According to r²SCAN+rVV10, a shorted capacitor of tetragonal (P4mm) PbTiO3 (001) between Pt(001) electrodes (21 cation planes thick, ending in PbO, fcc Pt strained to fit the film, abrupt single-domain model, planes counted from the interface that the polarization points away from) (remark: not checked against measurements) has an average Bader charge of the cations in cation plane 1 of 1.43 e, an average Bader charge of the cations in cation plane 2 of 2.28 e, an average Bader charge of the cations in cation plane 3 of 1.43 e, an average Bader charge of the cations in cation plane 4 of 2.29 e, an average Bader charge of the cations in cation plane 5 of 1.43 e and an average Bader charge of the cations in cation plane 6 of 2.29 e.
According to r²SCAN+rVV10, ferroelectric orthorhombic (Pca2_1) ZrO$_{2}$(111) sandwiched between short-circuited Rh(111) electrodes (6 cation planes thick, fcc Rh strained to fit the film, abrupt single-domain model, polarization counted from cubic fluorite, planes counted from the interface that the polarization points away from) (remark: not checked against measurements) has an average Bader charge of the cations in cation plane 1 of 2.60 e, an average Bader charge of the cations in cation plane 2 of 2.68 e, an average Bader charge of the cations in cation plane 3 of 2.68 e, an average Bader charge of the cations in cation plane 4 of 2.68 e, an average Bader charge of the cations in cation plane 5 of 2.68 e and an average Bader charge of the cations in cation plane 6 of 2.54 e.
According to r²SCAN+rVV10, a wurtzite Al$_{0.67}$Sc$_{0.33}$N(0001) thin-film capacitor with its top and bottom Pt(111) electrodes shorted together (8 cation planes thick, ordered alloy with zigzag chains of the rarer cation, fcc Pt strained to fit the film, abrupt single-domain model, with Mg in place of all the outermost cations at its top interface, polarized toward the top interface, polarity named as it started, planes counted from the interface that the polarization points away from) (remark: not checked against measurements; the film didn't stay uniform, so its phase and any polarization are only the starting ones) has an average Bader charge of the cations in cation plane 1 of 2.24 e, an average Bader charge of the cations in cation plane 2 of 2.24 e, an average Bader charge of the cations in cation plane 3 of 2.24 e, an average Bader charge of the cations in cation plane 4 of 2.24 e, an average Bader charge of the cations in cation plane 5 of 2.24 e and an average Bader charge of the cations in cation plane 6 of 2.24 e.
At the r²SCAN+rVV10 level, a shorted capacitor of tetragonal (P42/nmc) HfO2 (100) between W(110) electrodes (8 cation planes thick, clamped to the polar phase's lattice, pseudocubic indices, fourfold axis in the plane along the polar phase's long axis, bcc W strained to fit the film, abrupt single-domain model, planes counted from an interface, mean of both sides) (remark: not checked against measurements) shows an average Bader charge of the cations in cation plane 1 of 2.36 e, an average Bader charge of the cations in cation plane 2 of 2.65 e, an average Bader charge of the cations in cation plane 3 of 2.66 e and an average Bader charge of the cations in cation plane 4 of 2.66 e.
At the r²SCAN+rVV10 level, a wurtzite AlN(0001) thin-film capacitor with its top and bottom W(110) electrodes shorted together (8 cation planes thick, bcc W strained to fit the film, abrupt single-domain model, polarized from bottom to top, with one N moved from the film's outermost layer into the electrode at the top interface, one per 42 Å², neutral cell, planes counted from the interface that the polarization points away from) (remark: not checked against measurements) shows an average Bader charge of the cations in cation plane 1 of 2.39 e, an average Bader charge of the cations in cation plane 2 of 2.40 e, an average Bader charge of the cations in cation plane 3 of 2.40 e, an average Bader charge of the cations in cation plane 4 of 2.40 e, an average Bader charge of the cations in cation plane 5 of 2.40 e and an average Bader charge of the cations in cation plane 6 of 2.40 e.
At the r²SCAN+rVV10 level, a shorted capacitor of tetragonal (P42/nmc) Hf0.5Zr0.5O2 (100) between Mo(110) electrodes (8 cation planes thick, ordered alloy, clamped to the polar phase's lattice, pseudocubic indices, fourfold axis in the plane along the polar phase's long axis, bcc Mo strained to fit the film, abrupt single-domain model, planes counted from an interface, mean of both sides) (remark: not checked against measurements) shows an average Bader charge of the cations in cation plane 1 of 2.37 e, an average Bader charge of the cations in cation plane 2 of 2.66 e, an average Bader charge of the cations in cation plane 3 of 2.67 e and an average Bader charge of the cations in cation plane 4 of 2.67 e.
According to r²SCAN+rVV10, a wurtzite Al$_{0.67}$Sc$_{0.33}$N(0001) thin-film capacitor with its top and bottom Mo(110) electrodes shorted together (6 cation planes thick, ordered alloy with zigzag chains of the rarer cation, bcc Mo strained to fit the film, abrupt single-domain model, planes counted from the interface that the polarization points away from) (remark: not checked against measurements) has an average Bader charge of the cations in cation plane 1 of 2.18 e, an average Bader charge of the cations in cation plane 2 of 2.23 e, an average Bader charge of the cations in cation plane 3 of 2.23 e, an average Bader charge of the cations in cation plane 4 of 2.22 e, an average Bader charge of the cations in cation plane 5 of 2.22 e and an average Bader charge of the cations in cation plane 6 of 2.03 e.
At the r²SCAN+rVV10 level, a shorted PbTiO$_{3}$ FeCAP (P4mm phase, (001) orientation) with RuO$_{2}$-terminated SrRuO$_{3}$(001) on both sides (13 cation planes thick, ending in PbO, cubic perovskite SrRuO3 strained to fit the film, abrupt single-domain model, planes counted from the interface that the polarization points away from) (remark: not checked against measurements) shows an average Bader charge of the cations in cation plane 1 of 1.45 e, an average Bader charge of the cations in cation plane 2 of 2.31 e, an average Bader charge of the cations in cation plane 3 of 1.44 e, an average Bader charge of the cations in cation plane 4 of 2.31 e, an average Bader charge of the cations in cation plane 5 of 1.44 e and an average Bader charge of the cations in cation plane 6 of 2.31 e.
According to r²SCAN+rVV10, a shorted BaTiO$_{3}$ FeCAP (P4mm phase, (001) orientation) with RuO$_{2}$-terminated SrRuO$_{3}$(001) on both sides (17 cation planes thick, ending in BaO, cubic perovskite SrRuO3 strained to fit the film, abrupt single-domain model, planes counted from the interface that the polarization points away from) (remark: not checked against measurements) has an average Bader charge of the cations in cation plane 1 of 1.57 e, an average Bader charge of the cations in cation plane 2 of 2.29 e, an average Bader charge of the cations in cation plane 3 of 1.56 e, an average Bader charge of the cations in cation plane 4 of 2.30 e, an average Bader charge of the cations in cation plane 5 of 1.56 e and an average Bader charge of the cations in cation plane 6 of 2.30 e.
According to r²SCAN+rVV10, ferroelectric orthorhombic (Pca2_1) Hf$_{0.5}$Zr$_{0.5}$O$_{2}$(111) sandwiched between short-circuited Rh(111) electrodes (6 cation planes thick, ordered alloy, fcc Rh strained to fit the film, abrupt single-domain model, polarization counted from cubic fluorite, polarized from bottom to top, with one O vacancy just under cation plane 6 from the bottom (by its place in the cubic fluorite), on a site that is threefold in the bulk, one per 45 Å², neutral cell, planes counted from the interface that the polarization points away from) (remark: not checked against measurements) has an average Bader charge of the cations in cation plane 1 of 2.59 e, an average Bader charge of the cations in cation plane 2 of 2.67 e, an average Bader charge of the cations in cation plane 3 of 2.67 e, an average Bader charge of the cations in cation plane 4 of 2.67 e, an average Bader charge of the cations in cation plane 5 of 2.66 e and an average Bader charge of the cations in cation plane 6 of 2.44 e.
At the r²SCAN+rVV10 level, a shorted capacitor of wurtzite Al0.67Sc0.33N (0001) on Ti-ended TiN(111) and under Ru(0001) (8 cation planes thick, ordered alloy with zigzag chains of the rarer cation, rock-salt TiN and hcp Ru strained to fit the film, abrupt single-domain model, polarized toward the top interface, planes counted from the interface that the polarization points away from) (remark: not checked against measurements; the bottom electrode is strained by up to 5.6%) shows an average Bader charge of the cations in cation plane 1 of 2.15 e, an average Bader charge of the cations in cation plane 2 of 2.23 e, an average Bader charge of the cations in cation plane 3 of 2.23 e, an average Bader charge of the cations in cation plane 4 of 2.22 e, an average Bader charge of the cations in cation plane 5 of 2.23 e and an average Bader charge of the cations in cation plane 6 of 2.23 e.
According to r²SCAN+rVV10, a wurtzite Al$_{0.67}$Sc$_{0.33}$N(0001) thin-film capacitor with its top and bottom Al(111) electrodes shorted together (8 cation planes thick, ordered alloy with zigzag chains of the rarer cation, fcc Al strained to fit the film, abrupt single-domain model, with 1/3 H added for each outermost cation at its top interface, polarized toward the top interface, planes counted from the interface that the polarization points away from) (remark: not checked against measurements; an electrode reconstructed) has an average Bader charge of the cations in cation plane 1 of 2.22 e, an average Bader charge of the cations in cation plane 2 of 2.23 e, an average Bader charge of the cations in cation plane 3 of 2.22 e, an average Bader charge of the cations in cation plane 4 of 2.23 e, an average Bader charge of the cations in cation plane 5 of 2.23 e and an average Bader charge of the cations in cation plane 6 of 2.23 e.